DFT results

* TaVO4 [No. 65]: vdW-DF2 mean atomic volume 11.8 Å³/atom
* In4Sb3P [No. 215], -1.5% strain applied along the [110] axis: LDA mean atomic volume 31.0 Å³/atom